{"formula": "iron(III) vanadate", "sg": "C2/m", "xc": "HSE06, on the structure from r²SCAN+U, of the electrons alone, at long wavelengths", "refr. index": 2.350, "double refraction": 0.278}